Simulation summary

1. gaseous MoF4, name: molybdenum tetrafluoride: PBE0-D3(BJ)//ωB97X-D3(BJ) (remark: not checked against measurements) vertical ionization energy 10.06 eV, adiabatic ionization energy 9.48 eV, vertical electron affinity 0.26 eV, adiabatic electron affinity 2.32 eV, anion vertical detachment energy 3.74 eV